compound & case & method & remark & result \\
\hline
thermal ALD of Ir on Ir(211) from IrCp(CO)2, then O3 & doses: 10 Pa for 2 s then 100 Pa for 10 s, with 5 s purges & a mean-field microkinetic model on RPBE//rev-vdW-DF2 (worse than guessing on published processes) & this model missed its lab check; every site acts as a step edge in the model; the precursor already loosens a ligand as it lands; the model has no sink for the precursor's carbon, so any that stays limits growth; saturation is unsure, as dense layers rebuild the surface; etching; that may be false, as this functional puts deposition too far uphill; etching may be this functional's error & net growth per cycle (GPC) of Ir at 200 °C -5.8e+06 atoms/nm²; net growth per cycle (GPC) of Ir at 300 °C -5.3e+06 atoms/nm²; net growth per cycle (GPC) of Ir at 400 °C -4.9e+06 atoms/nm² \\
thermal ALD of IrSi on Si-terminated IrSi(011) (axes b < a < c) from Ir(acac)(CO)2, then SiCl4, then H2 & doses: 10 Pa for 2 s then 100 Pa for 10 s then 100 Pa for 10 s, with 5 s purges, acac: acetylacetonate & a mean-field microkinetic model on optB88-vdW//rev-vdW-DF2 (worse than guessing on published processes) & this model missed its lab check; growth from the precursor alone may be false; the precursor already loosens a ligand as it lands; the model has no sink for the precursor's carbon, so any that stays limits growth; saturation is unsure, as dense layers rebuild the surface; no growth of IrSi, with solid SiO2 favoured; that may be false, as this functional puts deposition too far uphill & net growth per cycle (GPC) of Ir at 100 °C 0.00 atoms/nm²; net growth per cycle (GPC) of Si at 100 °C 0.00 atoms/nm² \\